{"compound": "ZrHf3TaCo", "space_group": "Imm2", "method": "HSE06", "remark": "doubtful: it includes the strain energy of another functional's geometry", "energy of mixing from ZrHf4Co and ZrTa4Co in the P4/mmm structure [meV/atom]": -130.1}